{"formula": "low-density a-InGaZnO4 (ρ = 5.53 g/cm³)", "case": "In atom (bonded to 6 O; 2.69 Å from the defect) at interstitial H (charge +1; as a hydroxyl; nearest metals Zn at 2.4 Å, Zn at 2.4 Å, Zn at 2.4 Å, Ga at 2.4 Å and In at 2.7 Å)", "xc": "HSE06 on r²SCAN geometries", "remark": "such values missed their lab check, which had only other elements; a learned potential made the glass", "QCC C_Q for In-115 [MHz]": 234}